Calculated properties

Q: What does r²SCAN+rVV10, harmonic give for trigonal AgScS2 [P3m1] (element: Ag)?
A: The r2SCAN+vdW rms vibrational amplitude of Ag per Cartesian direction at 298 K is 0.242 Å.

Q: What does r²SCAN+rVV10, harmonic give for Ag4CuI5 [C2/m]?
A: The r2SCAN+vdW rms vibrational amplitude of Ag per Cartesian direction at 298 K is 0.198 Å.

Task: estimate the r²SCAN+rVV10, harmonic result for tetragonal Rb2AgI [P4/mmm] (element: Ag).
Answer: r2SCAN+vdW rms vibrational amplitude of Ag per Cartesian direction at 298 K 0.251 Å